First-principles data

ordered AlAs₀.₂Sb₀.₈ (Imm2) by r²SCAN => minimum optical phonon frequency ω_min at the Γ point (imaginary modes negative) 58.89 1/cm, mean phonon thermal conductivity κph at a temperature of 300 K 36.72 W/m·K, isotropic average of the lattice thermal conductivity tensor at room temperature in the absence of isotopic disorder 37.80 W/m·K
Zn₄RhCu (I4/mmm) by MACE-MPA-0 (machine-learned potential) => minimum optical phonon frequency ω_min at the Γ point (imaginary modes negative) 44.75 1/cm